Computed values

HSEsol run on trigonal BiSb5Te9 (P3m1, no. 156) finished: calculated smallest valence-to-conduction band gap at the same k-point = 0.436 eV
PBEsol run on pyrochlore Sc2Si2O7 (Fd-3m), +6.75% shear strain between [001] and [110] finished: strain energy per atom = 18.41 meV/atom, shear component of the stress tensor = 9.536 GPa
vdW-DF-cx run on rhombohedral KBrF2 (R-3m, no. 166) finished: lowest Γ-point phonon frequency excluding acoustic modes (imaginary reported as negative) = 104.6 cm⁻¹
PET-OMat-S (machine-learned potential) run on orthorhombic ordered ZrSe0.5S0.5 (Ama2, no. 40) finished: ΔE_f = -1.3 eV atom⁻¹
OFR2 run on Mg2Hg2ZnTe5 (I-4m2), +2% biaxial strain in the (001) plane, other dimensions held finished: electron effective mass = 0.08 m₀
HSE06 run on rhombohedral Nb2AuAl3 (R-3m, no. 166) finished: bulk modulus B_0 = 167 GPa
r²SCAN run on rhombohedral Na3Ag3As2 (R-3m, no. 166), +2.4% axial strain in the [1-100] direction finished: atomic volume = 23 A^3/atom
HSE06 run on cubic CaTiIrAl (F-43m, no. 216) finished: atomic volume = 17 A^3/atom
MACE-MPA-0 (machine-learned potential) run on CaGeC2O6 (R-3) finished: ΔE_f = -1.9 eV atom⁻¹
r2SCAN+rVV10 run on tetragonal HfZrSnO6 (I4mm, no. 107) (remark: doubtful: it includes the strain energy of another functional's geometry) finished: ΔE_f = -3.1 eV atom⁻¹
PET-MAD-S 1.6 (machine-learned potential) run on tetragonal WGe2 (tungsten digermanide) (I4/mmm, no. 139), under biaxial strain of +3.6% in the (001) plane, other dimensions fixed finished: strain energy per atom = 47.52 meV/atom, direction-averaged in-plane stress σ_ip (positive for tension) = 12.92 GPa
r²SCAN run on tetragonal V2MoAl (P4_2/mmc, no. 131), -1% axial strain in the [110] direction finished: atomic volume = 14 A^3/atom
r²SCAN run on Mn3Se4 (Fd-3m) finished: ΔE_f = -0.8 eV atom⁻¹
MVS run on trigonal TlLiIrCl6 (P312, no. 149) finished: DOS within ~0.2 eV of E_F = 0.393 states/eV per atom
r²SCAN run on rhombohedral BaB2HfO6 (R-3, no. 148) finished: harmonic average of the effective mass of holes over crystal directions = 2.915 m₀, Hill shear modulus = 44.16 GPa, Young's modulus (Voigt–Reuss–Hill average) = 115.7 GPa, C11 = 261.8 GPa, C12 = 76.55 GPa
PBEsol run on CsCl-type TiRu, -1.5% uniaxial deformation along [111], cell otherwise fixed finished: DOS within ~0.2 eV of E_F = 0.262 states/eV per atom, avg. Fermi velocity v_F = 7.030 10⁵ m/s, strain energy per atom = 4.154 meV/atom, uniaxial stress σ (positive in tension) = -5.723 GPa
HSE06 run on BaSr2Mg3O6 (C2), +4.5% shear strain between [100] and [010] finished: electron effective mass = 0.41 m₀
PBEsol+DMFT run on Rb2PdNiH6 (P-3m1) finished: calculated bandgap energy = 0.0 eV
PBEsol run on orthorhombic Ir2Ni (Cmmm, no. 65) finished: magnetic moment = 0.2 μB per atom
HSE06 run on cubic WGaCl6 (F-43m, no. 216) finished: atomic volume = 29 A^3/atom
SevenNet-l3i5 (machine-learned potential) run on Au6Al (R-3) finished: atomic volume = 18 A^3/atom
MACE-MPA-0 (machine-learned potential) run on Sn3Pb2Si3 (P3m1) finished: atomic volume = 31 A^3/atom
r2SCAN0 run on cubic perovskite strontium metasilicate, -1.5% isotropic strain within the (001) plane finished: calculated bandgap energy = 6.5 eV
PBEsol run on tetragonal EuMnAlIn2 (P4/mmm, no. 123) finished: lowest Γ-point phonon frequency excluding acoustic modes (imaginary reported as negative) = 46.40 cm⁻¹